a bilayer of GaSe-type Ga2SSe (Se-Ga-Ga-S from the bottom) on PtSe2 in AbC BaaB stacking, sites lettered from the bottom, anions in capitals, strained to a common lattice; HSE06 on r²SCAN+rVV10 geometries (remark: not checked against measurements); vacuum-aligned VBM (upper-side vacuum as zero, at 0.21 of the Γ-to-K path): -6.099 eV; layer-projected weight of the valence band maximum (VBM) on layer 1 from the bottom: 58 %; layer-projected weight of the valence band maximum (VBM) on layer 2 from the bottom: 42 %; conduction band edge at a fraction 0.44 of the Γ→M path, referenced to the vacuum level above the slab: -4.255 eV; projected weight of the lowest-energy conduction band state on layer 1 from the bottom: 96 %; projected weight of the lowest-energy conduction band state on layer 2 from the bottom: 4 %
1L CuLaP2S6 (CuInP2S6 prototype), polarization down, relaxed from polar initial positions; r²SCAN (remark: not checked against measurements; another form is lower than the polar one); absolute VBM position (referenced to the vacuum above): -6.270 eV; conduction band edge with respect to the vacuum level above the slab: -3.998 eV
bilayer of PtSSe (S-Pt-Se from the bottom) in AbC AcB stacking, stacking listed bottom to top, anions in uppercase; optB86b-vdW (remark: not checked against measurements); absolute VBM position (referenced to the vacuum above): -4.995 eV; conduction band edge with respect to the vacuum level above the slab: -4.294 eV
bilayer of WSiGeN4 (N-Ge-N-W-N-Si-N from the bottom) on MoSi2N4 in AbBcBbA BaAcAaB stacking, site letters run upward, cations lowercase and anions uppercase, layers constrained to equal in-plane lattice constants; rev-vdW-DF2 (remark: not checked against measurements); absolute VBM position (referenced to the vacuum above): -4.862 eV; conduction band edge with respect to the vacuum level above the slab: -3.396 eV